Simulation summary

GaAs, manganese on the gallium site by DFT-r2SCAN → distance from the Mn atom to its nearest neighbour, As (charge 0) 2.46 Å, displacement of the Mn atom from the lattice site (charge 0) 0.06 Å, distance from the Mn atom to its nearest neighbour, As (charge -1) 2.47 Å, displacement of the Mn atom from the lattice site (charge -1) 0.06 Å